First-principles data

HSE06 run on InGaZnO4 (P2/m), N on O's site next to Sn on In's site, with its cations ordered, on the In site with 6 O neighbours at a mean 2.19 Å and the O site with 3 In + 1 Zn neighbours at a mean 2.12 Å, net spin 2 μB at charge +2 and 1 μB at charge +1, in a metastable form at charge +1 (remark: one charge is never the lowest (negative U); the pair isn't bound at some charges; such barriers missed their lab check, and real ones can be far lower) finished: ΔE_b for e⁻ capture (Marcus), initial charge state +2 = 0.83 eV, classical hole-capture energy barrier from the crossing of the configuration-coordinate curves, initial charge +1 = 0.07 eV, Marcus barrier height for hole trapping at the defect with charge +1 = 0.08 eV
HISS run on monoclinic ZrO2 (P21/c), Sr on Zr's site, net spin 0 μB at charge 0 and 1 μB at charge -1, in a metastable form at charge 0 (remark: one charge is never the lowest (negative U); the carrier changes its orbital on the way; the host also self-traps holes; from an extrapolated curve; such barriers missed their lab check, and real ones can be far lower) finished: Marcus barrier height for hole trapping at the defect with charge -1 = 0.23 eV